Simulation summary

Within r2SCAN, the Mo-Mn-Co compound MoMnCo4 (No. 216) is found to have a net magnetization of 1.50 T and an electron spin polarisation at εF of -15 %.
Within r2SCAN+U, rubidium silver copper fluoride (RbAg4Cu3F12) (No. 204) is found to have a net magnetization of 0.16 T and an electron spin polarisation at εF of -97 %.